DFT-HSE06 gives FeScO2Cl2 (Pmm2, orthorhombic) a theoretical band gap of 3.43 eV.

DFT-HSE06 predicts that Fe23O25 (iron oxide) (P-1, triclinic) has a theoretical band gap of 1.54 eV.

DFT-HSE06 predicts that Ca3ZrSi2O9 (P21/c, monoclinic) has a theoretical band gap of 6.33 eV.

DFT-HSE06 gives Y6CSe2S3 (C2/m, monoclinic) a theoretical band gap of 0.00 eV.